{"compound": "EuZnAsF", "space_group": "R-3m", "method": "r2SCAN", "volume [Å³ per atom]": 19.7}
{"compound": "PtRuHo₂", "space_group": "Immm, No. 71", "method": "r2SCAN", "formation energy [eV per atom]": -0.91}
{"compound": "LaRu2Al2B", "space_group": "P4/mmm", "method": "r2SCAN", "net magnetic moment [μB per atom]": 0.00}
{"compound": "Zr2RuPdP2", "space_group": "P21/m", "method": "r2SCAN", "net magnetic moment [μB per atom]": 0.00}
{"compound": "TiAuS₂", "space_group": "P-6m2, No. 187", "method": "PBE", "volume [Å³ per atom]": 19.2}
{"compound": "AcO", "space_group": "Fm-3m, No. 225", "method": "PBE", "volume [Å³ per atom]": 19.5}
{"compound": "PdPtGe", "space_group": "Pnma", "system": "(301) surface", "method": "r2SCAN", "work function [eV]": 4.88}
{"compound": "GaAs–GaP alloy (40% GaP) doped with Be to 10^18.25 cm⁻³ and grown at 900 °C at anion share 0.4", "method": "r2SCAN", "log10 of the holes per cm³": 18.18, "supersaturation [eV]": -0.987}